Q: What does MACE-MPA-0 (machine-learned potential) give for Mg2 Se1 Te3 Zn2 (Cm)?
A: The bulk modulus B_0 is 42 GPa.

Q: What does DFT-PBEsol give for Mg2 Mn2 Ti1 (I4/mmm) (remark: doubtful)?
A: The bulk modulus B_0 is 75 GPa.